First-principles data

formula, space group, method, volume [Å³/atom]
HgZnCd₄SSe₅, P1, Stillinger-Weber (force field), 26
ScLuS₂, P4/mmm, optB88-vdW, 19